Calculated properties

Task: estimate the optB88-vdW//rev-vdW-DF2 result for CH3CH2I(ads) → CH3CHI(ads) + H(ads) on Ru(0001) at a CH2CHCHCH2 precoverage of 2.0 nm⁻² (1.02 nm² cell) (remark: the same calculation in rev-vdW-DF2 missed its lab check on clean surfaces' barriers; only an estimate, as no saddle converged; further bonds break past the saddle; the top lies below the separated reactants or products).
Answer: activation energy from the adsorbed reactant 0.68 eV

Task: estimate the rev-vdW-DF2 result for bond scission in HCOOH* to give HCO* and OH* on Mo(110) with a pre-existing N(CH3)2 adlayer of density 4.5 nm⁻² (1.12 nm² cell) (remark: this method missed its lab check on clean surfaces' barriers; the layer rearranges into a higher form than its reference, and a lower one may exist).
Answer: activation energy from the adsorbed reactant 0.47 eV, reverse activation barrier from the separately adsorbed products 1.87 eV and coverage-induced shift of the transition-state energy from its clean-surface value, both relative to the gas phase 0.95 eV